Computed values

monoclinic ordered Hf0.8Ti0.2O2 (C2/m), constrained to the Hf4ZrO10 lattice by DFT (PBEsol) (remark: doubtful) → hole effective mass (harmonic mean over directions) 0.699 m₀
monoclinic Na2CO3, +2% biaxial strain in (010), no Poisson relaxation by DFT (r2SCAN) (remark: doubtful) → hole effective mass (harmonic mean over directions) 2.998 m₀
alpha-Si3N4, -1.5% biaxial strain parallel to (11-20) by DFT (PBEsol) (remark: doubtful) → hole effective mass (harmonic mean over directions) 1.317 m₀
orthorhombic ordered Sn0.5Ge0.5O2 (Pnc2), +1.5% biaxial strain parallel to (001) by revTPSS (remark: doubtful) → hole effective mass (harmonic mean over directions) 1.841 m₀
orthorhombic BaPbZr2O6 (Amm2), -3% biaxial strain parallel to (100) by GLLB-SC → hole effective mass (harmonic mean over directions) 1.129 m₀
ZnIn6GeN8 (P3m1) by mBJ → hole effective mass (harmonic mean over directions) 0.308 m₀
monoclinic ordered Ga0.4Al0.6Sb (Cm), -3% biaxial strain parallel to (001) by GLLB-SC → hole effective mass (harmonic mean over directions) 0.152 m₀
tetragonal Ge2CO2 (I-4m2) by mBJ → hole effective mass (harmonic mean over directions) 0.852 m₀